Calculated properties

[rev-vdW-DF2] CH3CH2O adsorbed on Rh(111) precovered with 6.0 Cl per nm², 1.01 nm² cell: shortest adsorbate-to-substrate O–Rh bond distance = 2.11 Å, C-H bond length of the adsorbed species = 1.10 Å, intramolecular C–C bond length of the adsorbed species = 1.51 Å, C-O bond length of the adsorbed species = 1.45 Å